Computed values

PET-OMat-S (machine-learned potential) run on alpha-AgGaO₂ in R3̄m, rhombohedral finished: polycrystalline shear modulus in the Voigt-Reuss-Hill approximation = 45.30 GPa, modulus of elasticity (Hill average) = 121.8 GPa, elastic modulus C11 = 212.7 GPa, elastic modulus C12 = 74.35 GPa, elastic modulus C13 = 63.52 GPa, elastic modulus C33 = 375.0 GPa
r2SCAN+rVV10 run on HgMoO₄ in I4₁/a, tetragonal finished: polycrystalline shear modulus in the Voigt-Reuss-Hill approximation = 16.87 GPa, modulus of elasticity (Hill average) = 48.07 GPa, Hill-averaged Poisson ratio = 0.425
MACE-MPA-0 (machine-learned potential) run on Ag₂Cu₇ in Immm, orthorhombic finished: polycrystalline shear modulus in the Voigt-Reuss-Hill approximation = 31.70 GPa, modulus of elasticity (Hill average) = 86.90 GPa, Hill-averaged Poisson ratio = 0.371, longitudinal acoustic velocity (polycrystalline average) = 4.128 km/s, aggregate shear-wave velocity V_S = 1.871 km/s, Debye temperature derived from elastic moduli = 264.0 K
MACE-MPA-0 (machine-learned potential) run on TaTi₂Si₂C₅ in P3m1, trigonal finished: polycrystalline shear modulus in the Voigt-Reuss-Hill approximation = 60.53 GPa, modulus of elasticity (Hill average) = 161.3 GPa, elastic modulus C11 = 256.2 GPa, elastic modulus C12 = 117.9 GPa, elastic modulus C13 = 109.7 GPa, elastic modulus C33 = 253.4 GPa
PET-OMAD-S (machine-learned potential) run on HfZrTaNbSn₂ in Aem2, orthorhombic finished: polycrystalline shear modulus in the Voigt-Reuss-Hill approximation = 34.01 GPa, modulus of elasticity (Hill average) = 93.72 GPa, frequency of the highest optical mode at Γ in the computed cell = 239.7 cm^-1, configurational energy (C2 ordering taken as zero) = 0.537 meV atom⁻¹, Hill-averaged Poisson ratio = 0.378, longitudinal acoustic velocity (polycrystalline average) = 4.058 km/s
PET-OMat-S (machine-learned potential) run on CoAuInSb in P1̄, triclinic finished: polycrystalline shear modulus in the Voigt-Reuss-Hill approximation = 27.74 GPa, modulus of elasticity (Hill average) = 75.51 GPa, frequency of the highest optical mode at Γ in the computed cell = 225.2 cm^-1, configurational energy (Pmn21 ordering taken as zero) = 2.267 meV atom⁻¹, Hill-averaged Poisson ratio = 0.361, longitudinal acoustic velocity (polycrystalline average) = 3.554 km/s
SevenNet-l3i5+D3(BJ) (machine-learned potential) run on Xe in P6₃/mmc, hexagonal finished: polycrystalline shear modulus in the Voigt-Reuss-Hill approximation = 0.91 GPa, modulus of elasticity (Hill average) = 2.62 GPa, structural energy difference ΔE relative to the fcc phase = 0.06 meV atom⁻¹, Hill-averaged Poisson ratio = 0.434
MACE-MPA-0 (machine-learned potential) run on CuNiS₂ in P6₃/mmc, hexagonal finished: polycrystalline shear modulus in the Voigt-Reuss-Hill approximation = 28.42 GPa, modulus of elasticity (Hill average) = 75.66 GPa, elastic modulus C11 = 93.61 GPa, elastic modulus C12 = 35.25 GPa, elastic modulus C13 = 59.73 GPa, elastic modulus C33 = 268.1 GPa
PET-OMat-S (machine-learned potential) run on LiFeF₆ in R3̄, rhombohedral finished: polycrystalline shear modulus in the Voigt-Reuss-Hill approximation = 3.41 GPa, modulus of elasticity (Hill average) = 8.96 GPa, elastic modulus C11 = 7.57 GPa, elastic modulus C12 = 4.07 GPa, elastic modulus C13 = 2.21 GPa, elastic modulus C33 = 60.57 GPa
HSE06 run on BiTl₂FeO₆ in R3, rhombohedral (remark: not the ground state) finished: polycrystalline shear modulus in the Voigt-Reuss-Hill approximation = 44.59 GPa, modulus of elasticity (Hill average) = 121.7 GPa, elastic modulus C11 = 252.4 GPa, elastic modulus C12 = 149.8 GPa, elastic modulus C13 = 111.7 GPa, elastic modulus C33 = 159.0 GPa
SevenNet-l3i5 (machine-learned potential) run on NbTi₂O₆ in P312, trigonal finished: polycrystalline shear modulus in the Voigt-Reuss-Hill approximation = 64.98 GPa, modulus of elasticity (Hill average) = 175.2 GPa, elastic modulus C11 = 326.2 GPa, elastic modulus C12 = 153.7 GPa, elastic modulus C13 = 137.4 GPa, elastic modulus C33 = 242.4 GPa
PET-MAD-S 1.6 (machine-learned potential) run on Ga₆P₂AsSb₃ in P3m1, trigonal finished: polycrystalline shear modulus in the Voigt-Reuss-Hill approximation = 36.27 GPa, modulus of elasticity (Hill average) = 90.35 GPa, elastic modulus C11 = 110.3 GPa, elastic modulus C12 = 33.87 GPa, elastic modulus C13 = 29.28 GPa, elastic modulus C33 = 127.7 GPa
PET-MAD-S 1.6+D3(BJ) (machine-learned potential) run on C₄H₄TlI₃N₂ in P1̄, triclinic finished: polycrystalline shear modulus in the Voigt-Reuss-Hill approximation = 3.94 GPa, modulus of elasticity (Hill average) = 10.09 GPa, Hill-averaged Poisson ratio = 0.281
PET-OMat-S (machine-learned potential) run on Ca₈Zn₆CdGa in Cmmm, orthorhombic finished: polycrystalline shear modulus in the Voigt-Reuss-Hill approximation = 22.29 GPa, modulus of elasticity (Hill average) = 54.12 GPa, Hill-averaged Poisson ratio = 0.214, longitudinal acoustic velocity (polycrystalline average) = 4.093 km/s, aggregate shear-wave velocity V_S = 2.469 km/s, Debye temperature derived from elastic moduli = 276.5 K
PET-OMat-S (machine-learned potential) run on Ca₂IrZnO₆ in C2/m, monoclinic finished: polycrystalline shear modulus in the Voigt-Reuss-Hill approximation = 41.82 GPa, modulus of elasticity (Hill average) = 113.4 GPa, Hill-averaged Poisson ratio = 0.355, longitudinal acoustic velocity (polycrystalline average) = 5.599 km/s, aggregate shear-wave velocity V_S = 2.652 km/s, Debye temperature derived from elastic moduli = 386.8 K
SevenNet-l3i5 (machine-learned potential) run on Fe₅B₂ in C2/c, monoclinic finished: polycrystalline shear modulus in the Voigt-Reuss-Hill approximation = 82.51 GPa, modulus of elasticity (Hill average) = 216.0 GPa, Hill-averaged Poisson ratio = 0.309, longitudinal acoustic velocity (polycrystalline average) = 6.344 km/s, aggregate shear-wave velocity V_S = 3.334 km/s, Debye temperature derived from elastic moduli = 522.0 K
CHGNet 0.3.0 (machine-learned potential) run on Pb₂NiWO₆ in C2/m, monoclinic finished: polycrystalline shear modulus in the Voigt-Reuss-Hill approximation = 35.16 GPa, modulus of elasticity (Hill average) = 97.07 GPa, Hill-averaged Poisson ratio = 0.380, longitudinal acoustic velocity (polycrystalline average) = 4.367 km/s, aggregate shear-wave velocity V_S = 1.919 km/s, Debye temperature derived from elastic moduli = 273.7 K
PET-MAD-S 1.6 (machine-learned potential) run on YPdHg in P6̄2m, hexagonal finished: polycrystalline shear modulus in the Voigt-Reuss-Hill approximation = 28.37 GPa, modulus of elasticity (Hill average) = 76.69 GPa, elastic modulus C11 = 127.8 GPa, elastic modulus C12 = 77.56 GPa, elastic modulus C13 = 70.67 GPa, elastic modulus C33 = 95.91 GPa
PET-OMAD-S (machine-learned potential) run on Nb₂Ru₅ in R3̄m, rhombohedral finished: polycrystalline shear modulus in the Voigt-Reuss-Hill approximation = 72.77 GPa, modulus of elasticity (Hill average) = 199.7 GPa, elastic modulus C11 = 416.2 GPa, elastic modulus C12 = 201.2 GPa, elastic modulus C13 = 156.5 GPa, elastic modulus C33 = 476.4 GPa
MACE-MPA-0 (machine-learned potential) run on Zr₂VAg in P4/mmm, tetragonal finished: polycrystalline shear modulus in the Voigt-Reuss-Hill approximation = 19.82 GPa, modulus of elasticity (Hill average) = 55.36 GPa, elastic modulus C11 = 116.9 GPa, elastic modulus C12 = 65.34 GPa, elastic modulus C13 = 84.93 GPa, elastic modulus C33 = 100.3 GPa
SevenNet-0 (machine-learned potential) run on CaMg2AgSi in I4mm finished: polycrystalline shear modulus in the Voigt-Reuss-Hill approximation = 16.18 GPa, modulus of elasticity (Hill average) = 43.24 GPa, elastic modulus C11 = 61.42 GPa, elastic modulus C12 = 30.85 GPa, elastic modulus C13 = 35.73 GPa, elastic modulus C33 = 70.24 GPa
PET-OMat-S (machine-learned potential) run on Nb₃VCr₂Co₂ in Cmcm, orthorhombic finished: polycrystalline shear modulus in the Voigt-Reuss-Hill approximation = 53.03 GPa, modulus of elasticity (Hill average) = 145.3 GPa, frequency of the highest optical mode at Γ in the computed cell = 303.3 cm^-1, configurational energy (I4mm ordering taken as zero) = -0.834 meV atom⁻¹, Hill-averaged Poisson ratio = 0.370, longitudinal acoustic velocity (polycrystalline average) = 5.612 km/s
PET-OMat-S (machine-learned potential) run on SrLi₂Au₂Al₂ in R3̄m, rhombohedral finished: polycrystalline shear modulus in the Voigt-Reuss-Hill approximation = 12.44 GPa, modulus of elasticity (Hill average) = 33.93 GPa, elastic modulus C11 = 97.40 GPa, elastic modulus C12 = 45.38 GPa, elastic modulus C13 = 22.31 GPa, elastic modulus C33 = 42.73 GPa
SevenNet-0 (machine-learned potential) run on Hf₄NiSb in P4/mcc, tetragonal finished: polycrystalline shear modulus in the Voigt-Reuss-Hill approximation = 23.82 GPa, modulus of elasticity (Hill average) = 67.34 GPa, elastic modulus C11 = 165.0 GPa, elastic modulus C12 = 126.4 GPa, elastic modulus C13 = 108.0 GPa, elastic modulus C33 = 154.6 GPa